Within DFT-PBEsol, CaLaH$_{5}$ (R3m, no. 160) is found to have a frequency of the most intense infrared-active mode of 621 1/cm, an integrated intensity of the strongest infrared band of 9166 km/mol per formula unit, a total IR intensity per unit volume of 219.66 km/mol per Å³, a strongest IR peak intensity normalized to the sum of all IR intensities of 51 % and a highest Γ-point phonon frequency without LO–TO splitting of 1133 1/cm.
monoclinic AlNbO$_{4}$ was studied in DFT-r2SCAN, where its frequency of the most intense infrared-active mode equals 500 1/cm, its integrated intensity of the strongest infrared band equals 1704 km/mol per formula unit, its total IR intensity per unit volume equals 104.15 km/mol per Å³, its strongest IR peak intensity normalized to the sum of all IR intensities equals 23 % and its highest Γ-point phonon frequency without LO–TO splitting equals 934 1/cm.
C$_{2}$H$_{5}$O$_{2}$N (P3$_{2}$, no. 145) was studied in r2SCAN+D4, where its frequency of the most intense infrared-active mode equals 2927 1/cm, its integrated intensity of the strongest infrared band equals 1949 km/mol per formula unit, its total IR intensity per unit volume equals 94.91 km/mol per Å³, its strongest IR peak intensity normalized to the sum of all IR intensities equals 27 % and its highest Γ-point phonon frequency without LO–TO splitting equals 3229 1/cm.
NaBa2TcH6 (Fm-3m) was studied in DFT-PBEsol, where its frequency of the most intense infrared-active mode equals 1383 1/cm, its integrated intensity of the strongest infrared band equals 5558 km/mol per formula unit, its total IR intensity per unit volume equals 54.23 km/mol per Å³, its strongest IR peak intensity normalized to the sum of all IR intensities equals 78 % and its highest Γ-point phonon frequency without LO–TO splitting equals 1641 1/cm.
Within DFT-r2SCAN, LiTlO2 (I41/amd) is found to have a frequency of the most intense infrared-active mode of 420 1/cm, an integrated intensity of the strongest infrared band of 1072 km/mol per formula unit, a total IR intensity per unit volume of 62.99 km/mol per Å³, a strongest IR peak intensity normalized to the sum of all IR intensities of 36 % and a highest Γ-point phonon frequency without LO–TO splitting of 455 1/cm.
Within DFT-r2SCAN, Mg2V2O7 (C2/m) (remark: with a line 87% as strong at 805 cm⁻¹) is found to have a frequency of the most intense infrared-active mode of 645 1/cm.
Na$_{5}$Ir$_{2}$(HF$_{2}$)F$_{10}$ (C2, no. 5) was studied in DFT-PBEsol, where its frequency of the most intense infrared-active mode equals 1199 1/cm, its integrated intensity of the strongest infrared band equals 3611 km/mol per formula unit, its total IR intensity per unit volume equals 35.90 km/mol per Å³, its strongest IR peak intensity normalized to the sum of all IR intensities equals 38 % and its highest Γ-point phonon frequency without LO–TO splitting equals 1445 1/cm.
Within DFT-PBEsol, LiSrH$_{2}$Br (P4/nmm, no. 129) is found to have a frequency of the most intense infrared-active mode of 631 1/cm, an integrated intensity of the strongest infrared band of 2302 km/mol per formula unit, a total IR intensity per unit volume of 63.49 km/mol per Å³, a strongest IR peak intensity normalized to the sum of all IR intensities of 40 % and a highest Γ-point phonon frequency without LO–TO splitting of 1017 1/cm.
Within DFT-PBEsol, Sr$_{2}$GaTaO$_{6}$ (I4/m, no. 87) is found to have a frequency of the most intense infrared-active mode of 232 1/cm, an integrated intensity of the strongest infrared band of 2939 km/mol per formula unit, a total IR intensity per unit volume of 85.72 km/mol per Å³, a strongest IR peak intensity normalized to the sum of all IR intensities of 28 % and a highest Γ-point phonon frequency without LO–TO splitting of 835 1/cm.